non-crystalline Al₂O₃ with 7.2 F atoms per square nanometre, ligand transfer F* + Al(C2H5)3 → C2H5* + AlF(C2H5)2, which hands C2H5 to a top Al atom (originally bonded to 2 O and 2 F), simulation cell with a 1.11 nm² cross-section parallel to the surface by r2SCAN+rVV10 (remark: this method missed its lab check on barriers; a higher saddle may lie on the way; a more strongly bound state lies off this path; one patch of a glass that a learned potential made; the surface is metastable, as it has a lower form) => highest overall barrier between any state and a later state, with the desorption step counted 1.51 eV